| Compound | System | Functional | Remark | Result |
|---|---|---|---|---|
| β-phase Si$_{3}$N$_{4}$(0001) at coverages of 6.0 NH$_{2}$ nm⁻² and 6.0 NH nm⁻² | reaction N-H* + Ta(OEt)5 → N-Ta(OEt)4* + EtOH (first ligand exchange), 1.50 nm² cell | HSE06-D3(BJ)//r²SCAN+rVV10 with a ωB97M-V cluster correction | r2SCAN+rVV10 missed its lab check on barriers | forward barrier from the adsorbed state 0.95 eV; ΔE‡ relative to separated reactants -0.59 eV; reverse barrier height measured from the adsorbed product state 0.33 eV; overall ΔE‡ including the desorption step (greatest rise from any state to any that follows it) 1.18 eV |
| Ge(100)(2×1) with two H atoms per dimer (one on each Ge) | etch step (*Ge)2(*GeH)GeF + HF(g) → (*Ge)2GeF2 + *GeH2 (HF breaking the Ge-Ge dimer bond), 1.28 nm² cell | rev-vdW-DF2//r²SCAN+rVV10 | r2SCAN+rVV10 missed its lab check on barriers | forward barrier from the adsorbed state 1.34 eV |
| Si0.5Ge0.5(100)-(2×1), with one Cl on each dimer atom | etch step (*Si)2SiCl2 + Cl2(g) → (*Si)SiCl3 + *SiCl (Cl2 breaking the Si-Si back bond; once the site has reacted with 1 Cl2), at the Si that starts bonded to Cl at 2.04, Cl at 2.06, Si at 2.33 and Si at 2.33 Å, whose 2.33 Å bond breaks, 1.22 nm² cell | RPBE//r²SCAN+rVV10 | r2SCAN+rVV10 missed its lab check on barriers; a higher saddle may lie on the way; a lower path may exist; includes the strain of a crowded layer; one random arrangement of the alloy | forward barrier from the adsorbed state 1.60 eV; E(TS) − E(separated reactants) 1.69 eV; backward barrier 2.99 eV; overall barrier height (largest energy of any state relative to any preceding state) 1.69 eV |
| amorphous SiO$_{2}$ with 1.4 free OH per nm² | ligand transfer O* + POCl3 → O-POCl2* + Cl*, which hands Cl to a top Si atom (originally bonded to 4 O), 1.45 nm² cell | RPBE//r²SCAN+rVV10 | not checked against measurements; a lower path may exist; one patch of a glass that a learned potential made; the site is in a strained three-membered ring; the surface is metastable, as it has a lower form | activation energy E$_{a}$, referenced to the adsorbed state 2.10 eV; energy of the transition state relative to the isolated reactants 2.38 eV; barrier height for the reverse reaction 3.11 eV; highest overall barrier between any state and a later state on the energy profile 2.38 eV |
| am-HfO$_{2}$ with 6.7 F per nm² of surface | etch step *HfF5 + HF(g) → *HfF5-F + H (on 1 O) (HF splitting its H-F bond), at a site where one Hf atom starts bonded to F at 1.89, F at 2.06, F at 2.09, F at 2.15, F at 2.16, O at 1.96 Å, 1.19 nm² cell | RPBE//r²SCAN+rVV10 | not checked against measurements; one patch of a glass that a learned potential made; one site of one small amorphous model; the surface is metastable, as it has a lower form | activation energy E$_{a}$, referenced to the adsorbed state 0.41 eV; energy of the transition state relative to the isolated reactants 0.26 eV; barrier height for the reverse reaction 0.44 eV |
| otherwise H-covered Si(001)-2×1 | reaction Ga(CH3)2* + H* → GaCH3* + CH4(g) (elimination from an adsorbed fragment; the group's CH3 leaves with the other site's H, and its Ga atom bonds to that site) at neighbouring atoms of two dimers in one row (Si-Ga(CH3)2 and Si-H), 2.36 nm² cell | HSE06-D3(BJ)//r²SCAN+rVV10 | not checked against measurements | barrier height ΔE‡ 1.91 eV; reverse barrier height measured from the adsorbed product state 1.62 eV |
| bare rutile TiO2(110) | ligand transfer O* + COF2 → O-COF* + F*, which hands F to a top Ti atom (originally bonded to 5 O), 1.15 nm² cell | rev-vdW-DF2//r²SCAN+rVV10 | not checked against measurements; sensitive to the slab's thickness | activation energy E$_{a}$, referenced to the adsorbed state 0.82 eV; energy of the transition state relative to the isolated reactants -0.15 eV; barrier height for the reverse reaction 2.05 eV |
| amorphous Si2N2O with 1.7 NH2, 3.4 OH and 3.4 NH per nm² | etch step (*NH)(*O)SiF2 + H2O(g) → (*NH)SiF2(OH) + *OH (H2O breaking the Si-O back bond; once the site has reacted with 1 HF), at the Si that starts bonded to F at 1.58, F at 1.60, O at 1.62 and N at 1.68 Å, whose 1.62 Å bond breaks, 1.18 nm² cell | r²SCAN+rVV10 | this method missed its lab check on barriers; a higher saddle may lie on the way; its edge-sharing tetrahedra may be unusually reactive; one patch of a glass that a learned potential made; one site of one small amorphous model; the surface is metastable, as it has a lower form | forward barrier from the adsorbed state 1.76 eV |
| hydroxylated α-Al2O3(0001), with 15.3 bridging OH per nm² | reaction O-H* + AlH3(NMe3) → O-AlH2(NMe3)* + H2 (first ligand exchange), 1.37 nm² cell | r²SCAN+rVV10 | this method missed its lab check on barriers; a higher saddle may lie on the way | forward barrier from the adsorbed state 0.69 eV; ΔE‡ relative to separated reactants -0.48 eV; reverse barrier height measured from the adsorbed product state 1.20 eV |